Simulation summary

Q: What does PBEsol give for Y- and Ta-codoped o-HfO2 (Pca2₁), Y at 12.5% and Ta at 12.5% of the cation sublattice (fully relaxed Hf24Y4Ta4O64 supercell, one special quasi-random structure) (remark: not checked against measurements)?
A: The K_VRH is 207 GPa and the shear modulus (Voigt–Reuss–Hill average) is 105 GPa.

Q: What does r²SCAN-D4//ωB97X-D3(BJ) give for gaseous OsOCl2 (name: dichlorooxoosmium)?
A: The electronic energy difference (triplet minus singlet) is 0.12 eV.

Task: estimate the collision-limit rate theory on PW6B95-D3(BJ)//ωB97X-D3(BJ) result for the gas-phase ligand exchange CuI + SiH3N(CH3)2 → Cu(N(CH3)2) + SiH3I (remark: not checked against measurements; no saddle was found, and the real rate may be far lower; the pair may be trapped as a complex).
Answer: base-10 logarithm of an upper limit to the limiting high-pressure rate constant k∞ in cm³ molecule⁻¹ s⁻¹ at 100 °C -32.1, base-10 logarithm of an upper limit to the limiting high-pressure rate constant k∞ in cm³ molecule⁻¹ s⁻¹ at 200 °C -27.2, base-10 logarithm of an upper limit to the limiting high-pressure rate constant k∞ in cm³ molecule⁻¹ s⁻¹ at 300 °C -24.0 and base-10 logarithm of an upper limit to the limiting high-pressure rate constant k∞ in cm³ molecule⁻¹ s⁻¹ at 400 °C -21.7

Q: What does B2GP-PLYP-D3(BJ)//ωB97X-D3(BJ) give for the gas-phase dissociative ionization e⁻ + BCl2(OEt) → BCl(OEt)⁺ + Cl + 2 e⁻ (remark: not checked against measurements)?
A: The thermodynamic threshold (T = 0 K) is 11.41 eV.

Task: estimate the harmonic transition-state theory on rev-vdW-DF2 result for the reaction Ru(C6H6)(chd)* → Ru(cyclo[CH2CHCHCHCHCH])(C6H6)* + H* on Ru/Si-terminated CsCl-type RuSi(110) (chd: 1,3-cyclohexadiene) (remark: this method missed its lab check on barriers).
Answer: log10 of the rate constant of the forward reaction in s⁻¹ at 200 °C 7.6, log10 of the rate constant of the forward reaction in s⁻¹ at 300 °C 8.5, log10 of the rate constant of the forward reaction in s⁻¹ at 400 °C 9.2, log10 of the site-normalized backward rate constant in s⁻¹ at unit coverages, 300 °C 2.8 and log10 of the reactive sticking coefficient at 300 °C -2.0

Task: estimate the PBEsol result for interstitial Zn in diamond cubic Si [Fd-3m] (neutral) (remark: from a small supercell, whose images affect the defect strongly).
Answer: Zn-Si bond length (4 nearest Si atoms) 2.45 Å, longitudinal force constant ΦL(Zn–Si) for the 4 Si atoms nearest to Zn 4.0 eV/Å², Zn–Si distance (5th to 10th nearest Si atoms) 2.75 Å and k_stretch(Zn–Si) for the 5th–10th nearest Si 1.5 eV/Å²

Task: estimate the DLPNO-CCSD(T)/CBS//B3LYP-D4 plus ωB97M-V/SMD solvation result for SiF(SiH3)3 + H2O2 → HF + Si(OOH)(SiH3)3 (in water) (1 mol dm⁻³ in pure water, undissociated forms, no explicit solvent) (remark: checked against only a few measurements; the continuum hydrates HF too weakly).
Answer: ΔG of reaction (25 °C) 42.1 kJ/mol

Task: estimate the r2SCAN result for the Pd adatom on Pd-terminated Fe2P-type Pd2Si(11-20) (ideal cut, lowest-energy termination) (remark: not checked against measurements; a lower path may exist; this ideal face wouldn't be stable in equilibrium; the crystal distorts easily, so it may depend on the cell).
Answer: TS imaginary frequency, magnitude, across [001] 0.9 THz

Q: What does r²SCAN+rVV10 give for polar Pca2₁ HfO2 containing Gd on 12.5% of cation sites together with compensating O-site vacancies on 3.12% of O sites ((111) thin film under -2% biaxial strain, one quasirandom Hf28Gd4O62 supercell)?
A: The volumetric mass density is 10.272 g/cm³ and the effective frequency of the polar phonons is 303 cm⁻¹.

Task: estimate the r²SCAN+rVV10 result for a 6-atom Ag cluster on Pt(111) (lowest form found, unreacted with the surface) (remark: this method missed its lab check; the program warned about an electronic state).
Answer: cluster binding energy per atom vs. separated adatoms on the surface (positive = bound) 0.16 eV, energy to remove one atom from the cluster as an isolated adatom 0.26 eV, energy per atom relative to the bulk metal -0.05 eV, Eb = (E_slab + n E_atom − E_cluster/slab)/n 3.22 eV, energy required to break up into separate 4- and 2-atom clusters on the surface 0.47 eV and energy required to break up into separate 3- and 3-atom clusters on the surface 0.45 eV

Q: What does r²SCAN+rVV10 give for the reaction SiH3CH3(g) → SiH2CH3* + H* (dissociative adsorption; SiH2CH3 goes to the C atom and H to the Si atom) at an atom of a step's edge and a top atom bonded to it (bare Si and bare C) on otherwise H-covered 4H-SiC(000-1) with bilayer steps (2.62 nm² cell) (remark: this method missed its lab check on barriers)?
A: The activation barrier relative to the adsorbed state is 0.23 eV, the ΔE‡ measured from the infinitely separated reactants is -0.26 eV, the ΔE‡_rev is 2.90 eV and the overall energy barrier (largest rise from any state to a later one) is 0.23 eV.

Task: estimate the RPBE//rev-vdW-DF2 result for CHCCHC adsorbed on Ru(0001) precovered with 3.9 O per nm² (1.02 nm² cell) (remark: the same calculation in rev-vdW-DF2 missed its lab check on clean surfaces).
Answer: formation energy referenced to gas-phase CH4 and H2 5.97 eV and ΔE_ads relative to the clean surface (positive = weaker adsorption) 0.84 eV

Task: estimate the scalar-relativistic r²SCAN result for an isolated pair of neutral Rb and Ag atoms (lowest electronic state found, relative to the separate atoms) (remark: not checked against measurements).
Answer: interatomic potential at 1.3 Å 53.48 eV, interatomic potential at 1.4 Å 35.31 eV, interatomic potential at 1.5 Å 23.33 eV, interatomic potential at 1.6 Å 15.37 eV, interatomic potential at 1.8 Å 6.481 eV and interatomic potential at 2 Å 2.393 eV

Task: estimate the r²SCAN+rVV10 result for bare HfO2(001) (monoclinic, rearranged, 5.7 O replaced per nm², 2 F added per O removed) (1.05 nm^2 surface supercell) (remark: from a provisional projection).
Answer: mean F-Hf ICOHP for added fluorine bonded to 2 Hf -4.23 eV and mean ICOBI per F–Hf bond, added F with 2 Hf neighbours 0.43

Task: estimate the transition-state theory on HSE06-D3(BJ)//r²SCAN+rVV10 result for the reaction O-H* + Hf(NMe2)4 → O-Hf(NMe2)3* + HNMe2 (Hf(NMe2)4 = tetrakis(dimethylamido)hafnium) at a full inhibitor layer of bis(dimethylamino)dimethylsilane (bound by SiMe2(NMe2)2 + H* → SiC4H12N* + C2H7N; 2.3 per nm²) on hydroxylated monoclinic ZrO2(-111) facet bearing 4.5 bridging OH groups per square nanometer (10 Pa gas pressure, 1.33 nm² cell) (remark: not checked against measurements; from a constrained structure, not a true saddle; the final products' energy is unknown; the reference layer relaxed to a lower form; with estimated vibrations).
Answer: log10 of the net turnover frequency in s⁻¹ at 150 °C, neglecting competing reactions -65.0, log10 of the net turnover frequency in s⁻¹ at 250 °C, neglecting competing reactions -54.2 and log10 of the net turnover frequency in s⁻¹ at 350 °C, neglecting competing reactions -46.8

Task: estimate the HSE06 ΔSCF on r²SCAN geometries result for Hf on Si's site next to interstitial H in alpha-quartz SiO2 [P3221] (charge -1, atom: Hf with 1 H at 1.90 Å and 4 O at 1.95 to 1.99 Å, part of the defect) (remark: such values missed their lab check, which had only other elements; the frozen core may make Hf's shifts 10 to 20% too large).
Answer: Hf 4f binding energy minus that of hafnium substituting for silicon in charge state 0 -1.72 eV